Computed values

Within RPBE on rescaled PBEsol geometries, the [11-2]-oriented open step edge on the (111) face of CoSi2 (fluorite structure, unreconstructed, terraces terminated by a complete Si-Co-Si trilayer, single-layer step, from vicinal (132) with terrace width 7.5 Å, third most stable edge termination in PBEsol at mid-range chemical potentials, lowest-coordinated atom 4-fold Co, Si deficit of 1 per period relative to bulk plus terraces) (remark: such dipoles came out smaller than the few measured ones) is found to have a step dipole moment per repeat unit (positive when it reduces the work function) of 0.798 D.